Crystal	Symmetry	System	Functional	Remark	Result
LiLa4CuO8	Cmmm	valence-band holes	HSE06 + spin-orbit coupling	-	thermopower at room temperature for a doping level of 1e+18 cm⁻³ 668 μV K⁻¹; thermopower at room temperature for a doping level of 1e+19 cm⁻³ 470 μV K⁻¹; thermopower at room temperature for a doping level of 1e+20 cm⁻³ 274 μV K⁻¹; thermopower at room temperature for a doping level of 1e+21 cm⁻³ 101 μV K⁻¹
MnAl3	Pmmn	-	r2SCAN + spin-orbit coupling	-	orbital moment μL of Mn for b-axis magnetisation 0.016 μ_B; m_orb(Mn) for M ∥ c 0.017 μ_B
sodalite-type Cd4Al6O12S	-	temperature: 600 K	r2SCAN	-	50% thermal conductivity accumulation frequency 42 cm⁻¹; 90% thermal conductivity accumulation frequency 178 cm⁻¹
Ta2FePd	P4/mmm	-	r2SCAN + spin-orbit coupling	-	Ta orbital magnetic moment (spin quantization axis along a) 0.010 μ_B
ErPt2/ZnO (10-10) interface	-	-	r2SCAN	-	specific interface energy γi -1.05 J m-2
RbNpI4	P-1	-	r2SCAN+rVV10	-	hull distance 87 meV per atom
AuGa5	C2/m	gold-197 Mössbauer spectra	r2SCAN	-	Au Mössbauer ΔEQ 0.64 mm/s; electric field gradient Vzz at Au 5.96 ×10²¹ V/m²; EFG asymmetry parameter η at the Au site 0.35
SiP2O7 (silicon diphosphate)	P63/m	Nb_Si defect	r2SCAN with HSE06 band edges	further charges may be stable	ZPL energy for hole capture by the 0 charge state 4.11 eV
Fe5Pd	Cmmm	-	r2SCAN + spin-orbit coupling	-	m_orb(Pd) for M ∥ c 0.045 μ_B
Zn4P6N12S	I-43m	temperature: 600 K	r2SCAN	-	κ-weighted median phonon speed 4.1 km/s
Cu2ZnSnSe4 (copper zinc tin selenide)	I-42m	-	HSE06 + spin-orbit coupling	-	thermopower S (undoped, T = 300 K) -706 μV K⁻¹; thermopower S (undoped, T = 600 K) -340 μV K⁻¹; thermopower S (undoped, T = 900 K) -216 μV K⁻¹
ZrFeGa	Imma	-	r2SCAN + spin-orbit coupling	-	orbital moment μL of Zr for b-axis magnetisation -0.024 μ_B; orbital moment μL of Ga for b-axis magnetisation -0.002 μ_B; Zr orbital magnetic moment (spin quantization axis along a) -0.026 μ_B; Ga orbital magnetic moment (spin quantization axis along a) -0.002 μ_B